Simulation summary

non-crystalline SiO$_2$ with 4.1 surface OH groups per square nanometer, full inhibitor layer of methoxytrimethylsilane (bound by SiMe3(OMe) + H* → SiC3H9* + CH4O), 1.45 nm² slab cell, inhibitor loading 2.8 molecules/nm²; r2SCAN+rVV10 (remark: one patch of a glass that a learned potential made; the slab has a lower form; this layer may not form); mean d_Si-O at the adsorbate-surface interface 1.67 angstrom; mean Bader charge summed over the atoms of a molecule's largest adsorbed fragment 0.87 e; change in the cell's dipole moment from the uninhibited surface (positive if its positive end points outward) 0.54 e Å
non-crystalline Al$_2$O$_3$ with 7.2 surface OH groups per square nanometer, inhibitor layer of hexamethyldisilazane (bound by SiMe3(NHSiMe3) + H* → SiC3H9* + SiC3H11N), 1.11 nm² slab cell, inhibitor loading 0.9 molecules/nm²; r2SCAN+rVV10 (remark: one patch of a glass that a learned potential made; the slab has a lower form; this layer may not form); mean d_Si-O at the adsorbate-surface interface 1.62 angstrom; mean Bader charge summed over the atoms of a molecule's largest adsorbed fragment 0.83 e; change in the cell's dipole moment from the uninhibited surface (positive if its positive end points outward) -0.02 e Å